First-principles data

La2Rh4GeSb3 (space group P-4m2), 121Sb Mössbauer spectrum
functional: r²SCAN
average Mössbauer isomer shift (IS) referenced to InSb: 2.05 mm/s

CuHf2F11 (space group #15)
functional: r²SCAN
minimum copper–fluorine bond distance d_min: 1.87 Å
minimum hafnium–fluorine bond distance d_min: 1.89 Å

Ba3Sr2As3 (space group P63/mcm)
functional: r2SCAN+rVV10
barium electric field gradient (Vzz): -10.5 ×10²¹ V/m²
asymmetry parameter η of the Ba EFG tensor: 0.56
Ba quadrupolar coupling constant CQ (absolute value): 60.0 MHz
position of the highest-frequency peak in the barium NQR spectrum: 31.6 MHz
strontium electric field gradient (Vzz): 0.81 ×10²¹ V/m²
asymmetry parameter η of the Sr EFG tensor: 0.00

Ni8RuRh2 (space group C2/m)
functional: r²SCAN
site-resolved magnetic moment (Ru): 1.40 μB
site-resolved magnetic moment (Rh): 0.82 μB